DFT results

1. gas-phase reaction SnH3F → SnH3 + F: PBE0-D3(BJ) initial-state Sn-F bond length for the ligand that is lost 1.928 Å, total Wiberg-Mayer bond index to the leaving ligand 0.59, relaxed force constant of the cleaved bond, before cleavage 359 N/m, net Bader charge on the leaving group in the reactant -0.74 e, electronic dissociation energy with fragments kept at their geometries in the reactant 488 kJ mol⁻¹
2. gas-phase reaction SnF3 → SnF2 + F: PBE0-D3(BJ) initial-state Sn-F bond length for the ligand that is lost 1.909 Å, total Wiberg-Mayer bond index to the leaving ligand 0.68, relaxed force constant of the cleaved bond, before cleavage 369 N/m, net Bader charge on the leaving group in the reactant -0.69 e, electronic dissociation energy with fragments kept at their geometries in the reactant 265 kJ mol⁻¹